gas-phase dissociative ionization e⁻ + PH2(NHMe) → PH(NHMe) + H⁺ + 2 e⁻ by CCSD(T)//ωB97X-D3(BJ) (remark: not checked against measurements) → 0 K thermochemical threshold energy 16.80 eV
the gas-phase ion-pair formation e⁻ + SbH2(NH2) → SbH2⁺ + NH2⁻ + e⁻ by B2GP-PLYP-D3(BJ)//ωB97X-D3(BJ) (remark: not checked against measurements) → 0 K thermochemical threshold energy 10.48 eV
dissociative ionization of gaseous ZrCl₃(OAc) into ZrCl₂(OAc) + Cl⁺ + 2 e⁻ by electron impact by ωB97M-V//ωB97X-D3(BJ) (remark: not checked against measurements) → 0 K thermochemical threshold energy 17.67 eV
gas-phase dissociative ionization e⁻ + SiMe2(OMe)2 → SiMe(OMe)2⁺ + CH3 + 2 e⁻ by CCSD(T)//ωB97X-D3(BJ) (remark: not checked against measurements) → 0 K thermochemical threshold energy 10.00 eV
the gas-phase ion-pair formation e⁻ + ZrCl3(StBu) → ZrCl3⁻ + StBu⁺ (rearranged) + e⁻ by PBE0-D3(BJ)//ωB97X-D3(BJ) (remark: not checked against measurements; a ground state's spin is unsure) → 0 K thermochemical threshold energy 8.63 eV
reaction CF₃SF₅(g) + e⁻ → SF₅⁺(g) + CF₃(g) + 2e⁻, parent molecule: trifluoromethylsulfur pentafluoride by r2SCAN-D4//ωB97X-D3(BJ) (remark: not checked against measurements) → 0 K thermochemical threshold energy 12.30 eV
gas-phase dissociative ionization e⁻ + InF3(OMe2) → InF3⁺ + Me2O + 2 e⁻ by B2GP-PLYP-D3(BJ)//ωB97X-D3(BJ) (remark: not checked against measurements) → 0 K thermochemical threshold energy 14.40 eV
the gas-phase dissociative ionization e⁻ + BMe(OH)2 → BMe(OH)⁺ + OH + 2 e⁻ by PBE0-D3(BJ)//ωB97X-D3(BJ) (remark: not checked against measurements) → 0 K thermochemical threshold energy 12.39 eV
gas-phase dissociative ionization e⁻ + ZnEt(OSiH3) → Zn(OSiH3)⁺ + C2H5 + 2 e⁻ by B2GP-PLYP-D3(BJ)//ωB97X-D3(BJ) (remark: not checked against measurements) → 0 K thermochemical threshold energy 11.67 eV
gas-phase dissociative ionization e⁻ + Ru(cod)(CO) → Ru(cod) + CO⁺ + 2 e⁻, cod: 1,5-cyclooctadiene by ωB97M-V//ωB97X-D3(BJ) (remark: not checked against measurements) → 0 K thermochemical threshold energy 15.71 eV
the gas-phase dissociative electron attachment e⁻ + WO(NMe2)2 → W(NMe2)2 + O⁻ by ωB97M-V//ωB97X-D3(BJ) (remark: not checked against measurements; a ground state's spin is unsure) → 0 K thermochemical threshold energy 6.33 eV
H⁻ formation from gaseous HOI by electron-induced ion-pair dissociation, leaving IO⁺ by B2GP-PLYP-D3(BJ)//ωB97X-D3(BJ) (remark: not checked against measurements) → 0 K thermochemical threshold energy 13.17 eV
gas-phase ion-pair formation e⁻ + WOCl4(NCMe) → WCl4(NCMe)⁺ + O⁻ + e⁻, NCMe: acetonitrile by ωB97M-V//ωB97X-D3(BJ) (remark: not checked against measurements) → 0 K thermochemical threshold energy 11.53 eV
gas-phase ion-pair formation e⁻ + Y(MeCp) → Y⁺ + MeCp⁻ + e⁻ by r2SCAN-D4//ωB97X-D3(BJ) (remark: not checked against measurements; a ground state's spin is unsure) → 0 K thermochemical threshold energy 8.26 eV
gas-phase ion-pair formation e⁻ + GaMe(OEt) → Ga(OEt)⁺ + CH3⁻ + e⁻ by B2GP-PLYP-D3(BJ)//ωB97X-D3(BJ) (remark: not checked against measurements) → 0 K thermochemical threshold energy 9.87 eV
gas-phase dissociative ionization e⁻ + Ta(NtBu)(NEtMe) → Ta(NtBu)⁺ + NEtMe + 2 e⁻ by r2SCAN-D4//ωB97X-D3(BJ) (remark: not checked against measurements; a ground state's spin is unsure) → 0 K thermochemical threshold energy 10.38 eV